According to r²SCAN, Cd<sub>3</sub>ZnS<sub>3</sub>Se in #25 has a directionally averaged hole effective mass (harmonic mean) of 0.344 m_0.
According to PBEsol, SrTe<sub>3</sub> in #113 has a directionally averaged hole effective mass (harmonic mean) of 0.681 m_0, a Voigt–Reuss–Hill shear modulus of 21.42 GPa, a Hill-averaged Young's modulus of 53.69 GPa, a C<sub>11</sub> of 53.57 GPa and a C<sub>12</sub> of 32.35 GPa.
According to HSE06, an isolated sheet of PbGeI<sub>4</sub> in #12 (4L) (remark: doubtful) has a directionally averaged hole effective mass (harmonic mean) of 1.523 m_0.
According to rSCAN, Sr2SiO4 in I4/mmm (remark: doubtful) has a directionally averaged hole effective mass (harmonic mean) of 1.117 m_0.
At the rVV10 level, SnTeS<sub>4</sub> in #12 (remark: doubtful) shows a directionally averaged hole effective mass (harmonic mean) of 0.669 m_0.
According to r²SCAN, Cs2Rb2RhO4 in Cm (remark: doubtful) has a directionally averaged hole effective mass (harmonic mean) of 3.370 m_0.
According to SCAN, Ba4SnS5 in I4/m has a directionally averaged hole effective mass (harmonic mean) of 0.571 m_0 and an optical transition energy (median) of 4.776 eV.
At the r²SCAN level, Bi2Te2O7 in C2/m (remark: doubtful) shows a directionally averaged hole effective mass (harmonic mean) of 1.515 m_0.
At the r²SCAN level, MgZnSiGeO<sub>6</sub> in #8 shows a directionally averaged hole effective mass (harmonic mean) of 1.493 m_0.
According to PBEsol, Bi2PbSnO6 in R3 has a directionally averaged hole effective mass (harmonic mean) of 1.345 m_0 and a largest normal-mode wavenumber at the simulation cell's Brillouin-zone center of 544.0 cm^-1.
At the rev-vdW-DF2 level, P<sub>4</sub>SeS<sub>5</sub> in #1 (remark: doubtful: it relaxed to a cell whose proportions differ from the given one's by over 8%) shows a directionally averaged hole effective mass (harmonic mean) of 1.235 m_0 and a formation energy referenced to the P21/c phases of P<sub>2</sub>S<sub>3</sub> and P<sub>2</sub>Se<sub>3</sub> of 2.102 meV per atom.
According to rVV10, an isolated sheet of In<sub>2</sub>Ga<sub>4</sub>Te<sub>3</sub>S<sub>3</sub> in #8 (layer number N = 1) has a directionally averaged hole effective mass (harmonic mean) of 0.260 m_0.